DFT results

orthorhombic Sc₄AuSiN (space group Cmcm, no. 63) / r2SCAN meta-GGA / position of the reflectivity dip: 740 nm / minimum reflectance of the dip: 44 %
full-Heusler Ru₂CrAl / r2SCAN meta-GGA / mean Ru Bader volume: 18.9 Å^3 / mean Cr Bader volume: 9.5 Å^3 / mean Al Bader volume: 5.1 Å^3
monoclinic Na₂RuO₄ (space group P2₁/c, no. 14) / r2SCAN meta-GGA / magnetic moment per atom: 0.00 μB per atom
monoclinic Ba₂Ag₂SeS₂ (space group C2/m, no. 12) / r2SCAN+rVV10 / rate of change of the band gap with pressure: 6.5 meV/GPa / computed hydrostatic deformation potential of the gap (dE_g/dlnV): -0.31 eV / computed slope of the minimum direct gap vs. ln(V/V0): -1.31 eV / bulk modulus: 46.9 GPa
filled skutterudite NdRu₄Sb₁₂, recoil-free γ-ray resonance absorption by ruthenium-99 / r2SCAN meta-GGA / Ru isomer shift δ (vs. Ru metal): -0.50 mm/s / electric quadrupole interaction parameter eQV_zz for ruthenium: 0.45 mm/s / EFG Vzz (Ru): 5.86 ×10²¹ V/m² / quadrupole asymmetry parameter for ruthenium: 0.00
trigonal K₆Zn₃F₁₄ (space group P3, no. 143) / r2SCAN meta-GGA / Zn–F nearest-neighbor distance: 1.87 Å / K–F nearest-neighbor distance: 2.58 Å
hexagonal Hf₅Zr (space group P-62m, no. 189) / r2SCAN meta-GGA / number of electrons outside the atoms per formula unit: 0.03
double perovskite Sr₂YNbO₆ / r2SCAN meta-GGA / energy offset between the first and second valence bands: 0.00 eV